Computed values

GGA-PBEsol gives Ti substituting for Zr in Zr2CoZn (space group P4/mmm) (1 in 16) a lattice constant a of 3.201 Å, a lattice constant c of 6.455 Å, a mean distance from the doped site to its 14 nearest neighbours of 2.893 Å and a change in volume per atom of -1.113 %. GGA-PBEsol gives rhombohedral Ag5In (space group R32, No. 155) a volume of 17 Å³/atom. HSE gives a (010) slab of orthorhombic Ti2ZnGe3 (space group Amm2, No. 38) (3.7 Å thick) (remark: doubtful: it includes the strain energy of another functional's geometry) a surface energy of 1.6 J/m2. HSE12s predicts that the (110) surface of NbMo3 (space group Fm-3m) (8.9 Å film) (remark: doubtful) has a density of states within about 0.2 eV of the Fermi level of 0.615 states/eV per atom. r²SCAN predicts that the (001) surface of Ag4TeO5 (space group I4/m) (3.9 Å film) has a mean distance to the nearest neighbour of 2.021 Å, a distance between the film's outermost nuclei of 2.372 Å and a shortest distance between two atoms of 1.820 Å. HSE gives Ca substituting for Sr in SrAl4O7 (space group C2/c) (1 in 4) a substitution energy of 0.2 eV. r²SCAN gives Cl_Se (site 1 of 9) in trigonal Hf3Zr2SSe9 (space group P3m1, No. 156) (site fraction 1/36) (remark: doubtful) a net spin moment of the cell of 0.304 μB and a largest spin moment on one atom of 0.054 μB. HSE gives the (11-20) surface of Sr2CoCuP2 (space group P-6m2) (3.9 Å film) a theoretical band gap of 1.6 eV. r2SCAN+D3(BJ) gives a 2D sheet of triclinic NbReS4 (space group P-1, No. 2) (2L) a density of states within about 0.2 eV of the Fermi level of 0.269 states/eV per atom. HSE predicts that tetragonal NaAgGa2Te4 (space group I-4, No. 82) has a volume of 33 Å³/atom. MACE-MPA-0 (machine-learned potential) predicts that hexagonal CoNiCu2 (space group P-6m2, No. 187) has a volume of 11 Å³/atom. r²SCAN predicts that the (311) surface of L12 CrPt3 (space group Pm-3m) (4.7 Å film) has a work function of 5.4 eV. PET-OMat-S (machine-learned potential) gives a (110) slab of tetragonal Nb3Ir4Zn (space group P4/mmm, No. 123) (10.1 Å thick) a surface energy of 2.4 J/m2. HISS+SOC gives La4CoSb2 (space group Cmmm) a theoretical band gap of 0.0 eV. WC predicts that W substituting for Mn in MnCo2Ge (space group Fm-3m) (1 in 8) has a density of states within about 0.4 eV of the Fermi level of 0.495 states/eV per atom, a spin polarisation near the Fermi level of 23.19 %, a net spin moment of the cell of 38.87 μB and a largest spin moment on one atom of 3.071 μB. LDA gives a neutral O vacancy in Mg2Sc6CO (space group Fm-3m) (40-atom cell, from the pure elements) (remark: doubtful: it includes the strain energy of another functional's geometry) a formation energy of 7.0 eV. GGA-PBEsol predicts that V_S (q = 0) in a sheet of HfSn2S2Se4 (27-atom supercell, referenced to the pure elements) has a formation energy of 1.0 eV. HISS gives monoclinic NaAg11Sb4O16 (space group P2, No. 3) (remark: doubtful: it includes the strain energy of another functional's geometry) an energy of mixing from Ag3SbO4 and Na3SbO4 in the P4122 structure of -0.467 meV/atom. HSE predicts that As substituting for Ta in L12 TaCo3 (space group Pm-3m) (1 in 8) (remark: doubtful: it includes the strain energy of another functional's geometry) has a substitution energy of 1.2 eV. optB88-vdW predicts that cubic MgPtPdAl (space group F-43m, No. 216) (remark: doubtful: it includes the strain energy of another functional's geometry) has a formation energy of -0.9 eV/atom. r²SCAN predicts that V_Al (q = 0) (site 2 of 6) in rhombohedral GaAl3As4 (space group R3m, No. 160) (48-atom supercell, referenced to the pure elements) has a formation energy of 4.6 eV. LDA gives a (110) slab of monoclinic BTO (BaTiO3) (space group C2/c, No. 15) (15.1 Å thick) (remark: doubtful: it includes the strain energy of another functional's geometry) a surface energy of 0.7 J/m2. PBEsol+SOC predicts that a (100) slab of orthorhombic Ni5Sn (space group Cmmm, No. 65) (3.7 Å thick) has a work function of 4.8 eV. r²SCAN predicts that H_i (q = 0) in triclinic Y3Sb (space group P1, No. 1) (32-atom supercell, Y-rich conditions) has a formation energy of -1.1 eV.